MACE-MPA-0 (machine-learned potential) gives HfAuZn2 (space group F-43m) a volume of 17.0 Å^3/atom.
SCAN predicts that the Ti-Al compound TiAl5 (space group Amm2) has a volume of 16.0 Å^3/atom.
r2SCAN gives Hf4AuZnN2 (hafnium gold zinc nitride) (space group P-6m2) a volume of 15.7 Å^3/atom.
PET-MAD-S 1.6 (machine-learned potential) gives Sr3Sc2O5S (space group P4/mmm) (+2.25% biaxial strain in the (001) plane) a volume of 16.6 Å^3/atom.
MACE-MPA-0 (machine-learned potential) gives Sc4As3Se (space group Cmmm) a volume of 20.6 Å^3/atom.
PBEsol gives Na2LaScSeS3 (space group Pm) (-1% biaxial strain in the (010) plane) a volume of 22.7 Å^3/atom.
vdW-DF-cx predicts that hexagonal yttrium oxysulfide (space group P-3m1) has a volume of 16.2 Å^3/atom.
PBEsol predicts that Ba5SrTe2Se4 (space group C2/m) has a volume of 36.3 Å^3/atom.